optB88-vdW//rev-vdW-DF2 gives the reaction SiI3* → SiI2* + I* on Co/Si-terminated CoSi(100) precovered with 7.7 O per nm² (1.17 nm² cell) (remark: the same calculation in rev-vdW-DF2 missed its lab check on clean surfaces' barriers; the surface itself rearranges; the layer rearranges into a lower form than its reference; the layer rearranges into a higher form than its reference, and a lower one may exist; the layer has a lower arrangement that the search missed; the saddle has no imaginary mode on a rigid slab) a reverse reaction barrier with respect to separately adsorbed products of 1.05 eV.
RPBE//rev-vdW-DF2 gives the reaction SiH4* → SiH3* + H* on Ru(0001) precovered with 7.9 O per nm² (1.02 nm² cell) a reverse reaction barrier with respect to separately adsorbed products of 0.10 eV and a saddle-point energy with respect to the gaseous reactant of -1.00 eV.
rev-vdW-DF2 gives Mo(CO)<sub>2</sub>(ads) → Mo(CO)(ads) + CO(ads) on N-covered Mo(321), initial N coverage 10.8 atoms nm⁻² (supercell area of 1.11 nm²) (remark: this method missed its lab check on clean surfaces' barriers; the surface itself rearranges; the layer rearranges into a lower form than its reference; the layer has a lower arrangement that the search missed; the layer rearranges into a higher form than its reference, and a lower one may exist; the search may have missed a lower arrangement of the layer; only an estimate, as no saddle converged) a reverse reaction barrier with respect to separately adsorbed products of 1.26 eV.
r2SCAN+rVV10//rev-vdW-DF2 predicts that fluorine transfer to the surface (SiF<sub>3</sub>CH<sub>3</sub>* → SiF<sub>2</sub>CH<sub>3</sub>* + F*) on tetragonal MoSi<sub>2</sub>(112) with Si termination and an initial F adatom density of 14.5 nm⁻² (supercell area of 1.24 nm²) (remark: the same calculation in rev-vdW-DF2 missed its lab check on clean surfaces' barriers; the surface itself rearranges; the layer rearranges into a higher form than its reference, and a lower one may exist; an adsorbed state may be short-lived; the layer has a lower arrangement that the search missed; counts from the reactant's rearranged layer; the top may be too high, as its layer is in a higher form than the reactant's; may include a further rebuilding of the surface) has a reverse reaction barrier with respect to separately adsorbed products of 1.54 eV.